DFT results

| Compound | Symmetry | Case | lab value | Theory | Calculated minimum direct band gap [eV] |
|---|---|---|---|---|---|
| ordered In$_{0.5}$Al$_{0.5}$N | R$\bar{3}$m | at 7.5 GPa | In0.5Al0.5N (alloy, wurtzite, P63mc): optical gap = 2.56 eV (film, sputtered on sapphire, degenerate n-type 10^20-10^21 cm-3, Burstein-Moss shifted) | r2SCAN-L | 2.861 |